| formula | symmetry | case | functional | remark | result |
|---|---|---|---|---|---|
| AcCuOTe | P4/nmm, tetragonal | (001) biaxial strain, ε = +1% | r²SCAN | without LO-TO splitting | maximum zone-center phonon frequency (no LO-TO splitting) 395 cm-1 |
| CGeSi₁₀ | P3m1, trigonal | - | SOGGA | - | formation energy from the elements 0.2 eV atom⁻¹ |